HSE06 ΔSCF on r²SCAN+rVV10 geometries predicts that an N atom (bonded to C and Mo; one of 2 alike) of intact adsorbed Mo(NtBu)2(NMe2)2 on amorphous SiO2 with 4.1 F atoms/nm² (adsorbate coverage of 0.69 per nm²) (remark: not checked against measurements; one small patch, and a learned potential made the glass; the surface is metastable, as it has a lower form) has a core-level N 1s binding-energy shift (relative to N bonded to C and Mo in gaseous Mo(NtBu)2(NMe2)2) of 1.10 eV.

LAK on r²SCAN geometries predicts that an O atom (bonded to 2 In and 1 Ga at 1.83 to 2.13 Å) in amorphous In-Ga mixed oxide with a molar In-to-Ga ratio of 1:1 (defect-free, melt-quenched sample 6) (remark: such values missed their lab check; a learned potential made the glass) has a nuclear quadrupole coupling constant C_Q of ¹⁷O of 3.90 MHz.